DFT results

r²SCAN+rVV10 with HSE06 band edges gives Hf on Mg's site in Mg3CdTe4 [P-43m] (an ordered alloy) a highest stable charge state of 2 e and a minimum stable charge q_min of -1 e.

RPBE//rev-vdW-DF2 predicts that a layer of adsorbed cyclopentadienyl (Cp) on the Al-terminated (101̄1) surface of Ni₂Al₃ (1.93 nm² surface supercell) (remark: not checked against measurements) has an average formation energy per adsorbate at a coverage of 3.6 nm⁻², relative to gas-phase CH₄ and H₂ of 6.58 eV, an average formation energy per adsorbate at a coverage of 4.1 nm⁻², relative to gas-phase CH₄ and H₂ of 6.77 eV and an average formation energy per adsorbate at a coverage of 5.2 nm⁻², relative to gas-phase CH₄ and H₂ of 7.30 eV.

r2SCAN gives a Ga atom (bonded to 5 O at 1.88 to 2.02 Å) in amorphous Ga-Zn oxide (Ga:Zn = 1:2) (defect-free, quenched sample 6) (remark: such values missed their lab check; a learned potential made the glass) a nuclear quadrupole coupling constant C_Q of ⁷¹Ga of 22.0 MHz and an electric-field-gradient (EFG) asymmetry η of 0.24.

DD-r²SCAN predicts that the boron-scandium pair (B_Al–Sc_Al) in wurtzite aluminum nitride [P6₃mc, no. 186] (lowest-energy structure taken separately for each charge) (remark: not checked against measurements) has a relaxation volume ΔV_rel of the 0 charge state of -3.2 Å^3, a formation energy sensitivity to equibiaxial tensile strain in the (001) plane for the defect with charge 0, ∂E_form/∂ε of 13 meV/%, a strain sensitivity of the defect formation energy under [100] uniaxial tensile stress, signed minimum over orientations (q = 0) of -12 meV/% and a dE_f/dε for uniaxial stress ∥ [100] (ε > 0 in tension, q = 0, max. over orientations) of 16 meV/%.

r2SCAN gives a Ge_2Si≡Ge• centre near the interface of SiO₂ on relaxed Si₀.₂₅Ge₀.₇₅(001) (0.5 Å into the Si0.25Ge0.75 from interface 2, total charge 0, reaction: Ge• + HF → Ge-F + H) (remark: one path at one site in one model; the released atom ends up bonded, not free; only H's modes are counted, with one too many at the saddle; not checked against measurements) a ZPE correction to Ea,fwd with ordinary hydrogen (protium) of -0.070 eV, a ZPE correction to Ea,fwd with D in place of H of -0.050 eV, a ΔZPE of the reverse barrier with hydrogen of 0.015 eV, a zero-point energy correction to the reverse barrier for deuterium of 0.011 eV, a ZPE correction to the reaction energy (H) of -0.085 eV and a zero-point energy correction to the reaction energy, with deuterium of -0.060 eV.

r2SCAN predicts that N_O near the a-Al₂O₃/a-InGa₃Zn₂O₈ interface (mixed Al/Ga/Zn coordination (1/1/1), 0.2 Å inside a-InGa₃Zn₂O₈ from interface 1) (remark: one site in one model; the glass itself may hold the carrier; the same calculation in HSE06 missed its lab check) has a trap energy ET − EV for the 0/-1 transition, with respect to the a-InGa₃Zn₂O₈ valence band of 1.59 eV.

r²SCAN+rVV10 gives a Cl atom (bonded to 2 Hf of the surface) of reacted SiCl4 (split into Cl3Si (on Hf and O) and Cl (on Hf)) on bare monoclinic-phase HfO₂ (001) substrate (surface coverage 0.95 nm⁻²) (remark: the surface is metastable, as it has a lower form; includes a rearrangement of the slab; other products may be lower) a d_min(Cl_ads–Hf_surf) of 2.58 Å, a maximum Cl–Hf bond distance to the substrate of 2.68 Å and a perpendicular height above the outermost heavy atom of the adsorbate-free substrate of 0.3 Å.

PBEsol ΔSCF on r²SCAN+rVV10 geometries predicts that an Al atom (bonded to 3 Cl, and to 3 W of the surface) of intact adsorbed AlCl3 on clean W(110) (surface coverage 0.88 nm⁻²) (remark: its lab check passed, but had no case like this; its calibration, in a metal, may not carry over; at best metastable, as a reacted form is lower) has an Al 2p3/2 core-level binding energy (CLBE, Fermi-level reference, aligned to one measured peak) of 73.70 eV.

rev-vdW-DF2 predicts that CH₂CCHCCH on a ScSi(010) surface terminated by both Sc and Si atoms (indexed with c < a < b) (remark: this method missed its lab check on binding energies) has a harmonic-oscillator adsorption free energy at 10 Pa, 200 °C of -2.15 eV, a harmonic-oscillator adsorption free energy at 10 Pa, 300 °C of -1.84 eV and a harmonic-oscillator adsorption free energy at 10 Pa, 400 °C of -1.53 eV.

rev-vdW-DF2 predicts that an ordered monolayer of the thiol C18H38S (R-SH → RS* + ½ H2, R = octadecyl) on clean Cu(110) (2-molecule cell, 4.46 molecules/nm²) (remark: not checked against measurements) has a substrate workfunction (WF) before SAM deposition of 4.72 eV.

HSE06 on r²SCAN geometries gives O_As at the As core of the 90° Shockley partial dislocation in cubic AlAs (aluminum arsenide) [F4̄3m, no. 216] (Burgers vector 1/6⟨112⟩, line along ⟨110⟩, glide plane (111), core structure: glide set, with the double-period reconstruction, one defect per 16.1 Å of line) (remark: not checked against measurements) a stable q (core site, EF − EV = Eg/2) of -1 e, a ground-state charge of the defect in bulk material away from the dislocation, EF at the middle of the band gap of 1 e, a (+1/0) transition level above the bulk valence band maximum for the defect in bulk material of 1.41 eV and a (0/-1) transition level above the bulk valence band maximum for the defect in bulk material of 1.45 eV.

LDA predicts that an antiparallel bilayer of CdI2-type ZnCl2 on HfS2 sliding from AbC AcB to AbC BaC stacking (sites lettered from the bottom, anions in capitals, strained to a common lattice) (remark: not checked against measurements) has a lattice constant of 3.525 Å, a change in the electrostatic potential rise from the vacuum below to the vacuum above of -65.3 mV, a switchable 2D polarisation (half the magnitude of the change in vertical dipole per unit area) of 0.289 pC/m, a sliding barrier per cell (AbC AcB start) of 16.62 meV per unit cell, a sliding barrier per area out of AbC AcB stacking of 1.545 meV/Å^2 and a sliding barrier per cell (AbC BaC start) of 4.93 meV per unit cell.

harmonic transition-state theory on r²SCAN+rVV10//rev-vdW-DF2 gives the reaction Al(iPr-amd)(CH3)* → Al(CH3)* + iPr-amd* on Al/Cu-terminated η2-CuAl(001) (axes b < c < a) (iPr-amd: N,N'-diisopropylacetamidinate) (remark: the same calculation in rev-vdW-DF2 missed its lab check on barriers; the barrier may be far too high, as the path may not begin at the reactant's lowest pose) a log10 of the rate constant of the forward reaction in s⁻¹ at 200 °C of -2.2, a log10 of the rate constant of the forward reaction in s⁻¹ at 300 °C of 0.8, a log10 of the rate constant of the forward reaction in s⁻¹ at 400 °C of 2.8 and a log10 kb (s⁻¹ per site, unit coverages) at 300 °C of 2.8.

r²SCAN on r²SCAN+rVV10 geometries gives Mo-site-doped 2H-MoSe₂ (P63/mmc) with an atomic ratio Mn/(Mo + Mn) of 4.17% (6.7×10²⁰ cm⁻³) (bulk, supercell with neutral dopants, fixed undoped r2SCAN+rVV10 lattice, Wyckoff site symmetry mm2, spin-orbit coupling omitted) (remark: not checked against measurements; another form is close in energy, and other methods may prefer it) a ΔE on doping (lowest sublevel of the split CB edge, majority spin) of -0.373 eV, a spectral weight of the lowest majority-spin level of the split conduction band minimum of 12 %, a dopant-induced energy shift of the second-lowest level arising from conduction-band-edge splitting in the majority-spin channel of 0.004 eV, a majority-spin spectral weight of the second-lowest level of the split bottom of the conduction band of 36 %, a doping-induced energy shift of the 3rd-lowest sublevel of the split conduction band edge, majority spin of 0.060 eV and a SW of the third-lowest conduction-band-edge sublevel, majority spin of 14 %.

B3LYP-D4/C-PCM predicts that the second intermediate in the aqueous cleavage of the Si-Ge bond of Si(OH)3-Ge(SiH3)3 (a cluster model of SiGe) by OH⁻ (3 further explicit waters, etchant at 1 mol/L, associative path; at this point: with the bond broken and a new group on the center) has a length of the Si–Ge bond to the leaving group of 4.981 Å.

HSE06 on r²SCAN geometries gives heavily Sn-doped InAlP₂ (P-4m2) with 6.25% substitution on the In sublattice (6.8×10²⁰ cm⁻³) (ordered-alloy model without spin-orbit coupling, periodic arrangement of neutral dopant atoms, undoped bulk r2SCAN cell dimensions) (remark: not checked against measurements; its carriers are neither clearly free nor bound) a theoretical ΔEg on doping (host-like band edges) of -0.029 eV.

HSE06 gives technetium incorporated on the gallium sublattice in monoclinic InGaZnO₄ (IGZO) [P2/m, no. 10] (Ga and Zn ordered in rows, charge 0, spin 2, about Cs symmetry, nucleus: Tc with 5 O at 2.00 to 2.20 Å, part of the defect and with the most spin) (remark: not checked against measurements) an e²qQ/h of ⁹⁹Tc of 15.4 MHz and an EFG asymmetry (Vxx − Vyy)/Vzz of 0.69.

transition-state theory on PBEsol gives a single Pt adatom at a close-packed step of V(110) (remark: the same calculation in r2SCAN+rVV10 missed its lab check on barriers) an intralayer hop rate per path on the terrace, 25 °C of 41000 s⁻¹, an intralayer hop rate per path on the terrace, 100 °C of 1.3e+06 s⁻¹, an intralayer hop rate per path on the terrace, 250 °C of 7e+07 s⁻¹ and an intralayer hop rate per path on the terrace, 400 °C of 6.3e+08 s⁻¹.

r²SCAN+rVV10 predicts that wurtzite AlN with B on 12.5% of the cation sites and Gd on 12.5% of the cation sites (stress-free, one quasi-random Al36B6Gd6N48 cell, lowest unconstrained path found for polarization reversal in 48 formula units) (remark: not checked against measurements) has a ferroelectric switching energy barrier of 38.3 meV per formula unit.

HSE06 gives bismuth incorporated on the aluminum sublattice in α-aluminum oxide [R3̄c, no. 167] (charge -1, spin 1/2, about C3 symmetry, nucleus: Al with 6 O at 1.85 to 2.00 Å, 4.65 Å from the atom with the most spin, mean of 3 alike) (remark: the isotropic part lacks core polarization) a ²⁷Al Fermi contact coupling A_iso of 7.74 MHz and a ²⁷Al dipolar hyperfine coupling b (A∥ = a_iso + 2b) of 0.62 MHz.

r2SCAN predicts that the aluminum-boron pair (Al_Si–B_C) in 3C-silicon carbide [F4̄3m, no. 216] (lowest-energy structure taken separately for each charge) (remark: not checked against measurements) has a lowest principal elastic dipole moment at charge 0 (positive sign: defect expands the lattice) of 1.6 eV, a P2 (q = 0), elastic dipole tensor eigenvalue with P1 ≤ P2 ≤ P3 (positive for expansion) of 16.6 eV and a largest principal value of the elastic dipole tensor in charge state 0 (positive for lattice expansion) of 16.6 eV.

HSE06 on r²SCAN geometries gives an O atom (bonded to 3 Ga; 3.64 Å from the defect) at interstitial H (charge +1; as a hydroxyl; nearest metals Ga at 2.3 Å, Zn at 2.5 Å, Zn at 2.5 Å, Ga at 2.9 Å and Ga at 3.1 Å) in amorphous ternary oxide containing gallium and zinc in a mole ratio of 2 to 1 (remark: such values missed their lab check; a learned potential made the glass) a C_Q(¹⁷O) of -4.56 MHz.

transition-state theory with Eckart tunneling on ωB97M-V//ωB97X-D3(BJ) predicts that the metathesis reaction MoBr₄ + BCl₃ → MoBr₃Cl + BBrCl₂ in the gas phase (remark: not checked against measurements; one step's saddle wasn't found in DFT) has a log10 of the per-collision reaction probability at 100 °C in the high-pressure limit of -7.8, a log10 of the per-collision reaction probability at 200 °C in the high-pressure limit of -7.1, a log10 of the per-collision reaction probability at 300 °C in the high-pressure limit of -6.7 and a log10 of the per-collision reaction probability at 400 °C in the high-pressure limit of -6.4.

DD-PBE0 gives H interstitial in an amorphous Sn-Zn mixed oxide (Sn:Zn = 1:1 by moles of metal) (Fermi energy at EC, chemical potential set by ½H₂) (remark: a learned potential made the glass; the activation energy is too high, to judge by measurements on In-Ga-Zn oxides) a sample-to-sample standard deviation of the sum of the lowest formation energy and the long-range migration barrier, charge state +1 of 0.09 eV.

harmonic transition-state theory on optB88-vdW//rev-vdW-DF2 predicts that the reaction CO* → C* + O* on Al-terminated γ-TiAl(110) precovered with 17.5 Al per nm² (1.37 nm² surface supercell) (remark: the same calculation in rev-vdW-DF2 missed its lab check on clean surfaces' barriers) has a log10 of the rate constant of the forward reaction in s⁻¹ at 200 °C of 12.4, a log10 of the rate constant of the forward reaction in s⁻¹ at 300 °C of 12.5, a log10 of the rate constant of the forward reaction in s⁻¹ at 400 °C of 12.6, a log10 kb (s⁻¹ per site, unit coverages) at 300 °C of -3.7 and a reactive sticking coefficient at 300 °C (log10) of 0.0.

HSE06 at r²SCAN's lattice predicts that the vacancy-hydrogen pair (v_O–Hᵢ) in bixbyite scandia (q = 0, point group C1) (remark: the H fills the vacancy) has a mean separation of the defect's hydrogen atom from 2 neighbouring scandium atoms of 2.097 Å.

r2SCAN gives the nitrogen-tin pair (N_O–Sn_Zn) in wurtzite zinc oxide (charge +1, Cs symmetry, further mode above the host's phonon bands: the 2nd highest of 2, largest on an O with 1 Sn and 3 Zn as neighbours) a harmonic frequency ω of 604 cm⁻¹.

r²SCAN+rVV10 gives a single W adatom at a close-packed step of Al(100) (remark: this method missed its lab check on barriers; the adatom is metastable, as it's lower once it enters or rearranges the surface; it may sink or react before it hops) an Ea for hopping along the step foot of 0.470 eV, a step-descent barrier by hopping, from the upper step edge of 2.121 eV and a descent saddle-point energy for the exchange mechanism, relative to the upper-edge adsorption site of 0.013 eV.

r2SCAN gives vacancy-assisted bismuth migration in hexagonal TaSi₂ (tantalum disilicide) [P6₂22, no. 180] (substitutional on the Si site, paired with V_Si) (remark: not checked against measurements; activation energies built on it missed their lab check) an Em along [001] of 1.48 eV, an Em (3D), upper bound of 1.55 eV and a maximum saddle-point energy of the dopant-moving jumps, with the lowest dopant–vacancy pair as zero of 0.63 eV.

transition-state theory on RPBE with PBEsol's prefactor predicts that a single Al adatom at a B step (with a triangular microfacet) of Ru(0001) (remark: the same calculation in r2SCAN+rVV10 missed its lab check on barriers) has an intralayer hop rate per path on the terrace, 25 °C of 2.6e+09 s⁻¹, an intralayer hop rate per path on the terrace, 100 °C of 1.1e+10 s⁻¹, an intralayer hop rate per path on the terrace, 250 °C of 5.9e+10 s⁻¹ and an intralayer hop rate per path on the terrace, 400 °C of 1.5e+11 s⁻¹.

PBEsol gives the band of the antisymmetric C-H stretch of CH3 bonded to N (mixed with the antisymmetric C-H stretch of CH3 bonded to C; the higher in wavenumber of 2 such; 2 modes per cell) at the reacting site after the step N-H* + Mo(NtBu)2(NMe2)2 → N-Mo(NtBu)2(NMe2)* + HNMe2 on (0001) face of beta-Si₃N₄ carrying 6.0 NH₂ sites and 6.0 NH sites per nm² (1.5 nm² supercell) (remark: such values missed their lab check in r2SCAN+rVV10; the product may have lower forms) a harmonic freq. (intensity-weighted avg.) of 3022 cm⁻¹.

HSE06 gives iodine incorporated on the sulfur sublattice in triclinic Ge₄SeS₃ [P1̄, no. 2] (ordered-alloy cell, site 2i, Ge coordination number 3, mean interatomic distance to these Ge atoms 2.43 Å) (remark: a less sure level; may be too deep; this method missed its lab check) a trap level Et − Ev (0/+) of 1.44 eV and a trap depth Ec − Et (0/+) of 0.20 eV.